DFT results

TlGd4Al3Nb2O16 in #14 was studied in r2SCAN+rVV10, where its atomic volume equals 12 Å³ per atom.